Crystal	Space group	Theory	Transverse wave speed cT in a polycrystalline solid [km s⁻¹]	Debye characteristic temperature from elastic data [K]
Br2 Cl2 Cs3 Rb1	I4/mmm	PET-OMAD-S (machine-learned potential)	1.340	127.6
F6 K2 Mg1 Zn1	Fm-3m	DFT-PBE	3.259	451.9
VTaMoNbO8	Cmm2	CHGNet 0.3.0 (machine-learned potential)	2.688	392.5
Hf3 Se4 Si4 Zr1	I4mm	PET-OMAD-S+D3(BJ) (machine-learned potential)	3.163	405.1
Cd4 Mg1 Te8 Zn3	I-4m2	PET-OMAD-S+D3(BJ) (machine-learned potential)	1.677	179.5
Ge1 Hf1 O8 Sn2	P-1	SevenNet-l3i5 (machine-learned potential)	3.606	524.4
Co6 Ni3 Ta2 V1	R3m	SevenNet-0 (machine-learned potential)	2.283	337.2
Cd6 S3 Se2 Te1	P31m	PET-OMat-S (machine-learned potential)	1.732	188.9
Cd1 S2 Se2 Zn3	Pm	Stillinger-Weber (force field)	2.747	323.5
Be1 Mn4 Os3 Ti8	Pm-3m	PET-OMat-S (machine-learned potential)	2.923	405.3
Ge1 Ir1 Ni1 Si1	Pmm2	DFT-PBEsol	2.743	387.9
Au1 Ca4 In1 N2	Amm2	PET-OMAD-S (machine-learned potential)	2.253	274.4
Hf1 N4 Sc3	Pm-3m	PET-MAD-S 1.6 (machine-learned potential)	5.166	754.7
FeTeS	Pmn21	DFT-r2SCAN	3.680	467.1
Sn4S6TeSe	Cm	PET-OMAD-S (machine-learned potential)	2.220	252.7
Cd2SiGeAs4	I-4	DFT-r2SCAN	2.492	284.3